We ran GGA-PBEsol on a Cl dopant on a Se site in a sheet of HfSe₂ (substituted fraction x = 1/32) and found that its calculated width of the largest electronic gap close to EF is 0.478 eV and its calculated HOMO-LUMO gap is 0.000 eV.
When a sheet of HfS2 (R-3m) (3 layers) is calculated with HSEsol, the ionisation energy is 6.97 eV.
We ran r²SCAN+D4 on the (110) B₄CO₄ surface (I4̄) (film thickness 16.1 Å) and found that its surface energy is 1.42 J m-2.
We ran DFT-LDA on an Au dopant on a Cu site (site 5 of 5) in Cu₅Pt (Cm) (substituted fraction x = 1/30) and found that its DOS near EF (about ±0.4 eV) is 0.370 states/eV per atom.
When the (010) Cs₂Pb₂Se₄Sr surface (C2/m) (film thickness 8.6 Å) is calculated with HSE06 hybrid DFT, the electron affinity (EA) is 2.17 eV.
We ran DFT-LDA on ordered In₀.₈₇₅Al₀.₁₂₅P₀.₅As₀.₅ (Pm) and found that its calculated HOMO-LUMO gap is 0.018 eV.
When Ag₂Au₄Cd₃ (C2/m) is calculated with r2SCAN meta-GGA, the volume per atom is 18.7 Å^3/atom.
We ran AM05 on the (101̄0) Ag₅Se surface (P6̄2m) (film thickness 13.1 Å) (remark: doubtful) and found that its DOS near EF (about ±0.2 eV) is 0.308 states/eV per atom.
When Al₄HfNi₂Zn (I4/mmm) is calculated with TM, the DOS near EF (about ±0.4 eV) is 0.381 states/eV per atom.
We ran TASK on the (112̄0) WC-type HfS surface (P6̄m2) (film thickness 8.4 Å) and found that its electron work function is 2.99 eV.
When undoped O4VY (I41/amd) is measured, the band gap is 3.8 eV. When an Ir dopant on a vanadium site in wakefieldite (O₄VY) (substituted fraction x = 1/6) is calculated with DSH+SOC, the calculated width of the largest electronic gap close to EF is 3.890 eV and the calculated HOMO-LUMO gap is 3.890 eV.
We ran HISS on the (100) surface of V4N3 (I4/mmm) (4.0 Å film) and found that its electron work function is 3.52 eV.
We ran r2SCAN meta-GGA on the (010) AlIn₂Sb₃ surface (Imm2) (film thickness 6.8 Å) and found that its ionisation energy is 4.89 eV.
We ran r2SCAN meta-GGA on Cd7S4Se3 (R3m) and found that its calculated width of the largest electronic gap close to EF is 1.098 eV and its calculated HOMO-LUMO gap is 1.098 eV.
We ran r²SCAN+D3(BJ)-ATM on the (11-20) surface of Cd3STe2 (P3m1) (11.1 Å film) and found that its surface energy is 0.33 J m-2.
When a neutral As self-interstitial in As₄Zr₇ (P1̄) (Zr-rich case, periodic cell with 44 atoms) is calculated with PET-OMAD-S (machine-learned potential), the formation enthalpy is 3.94 eV.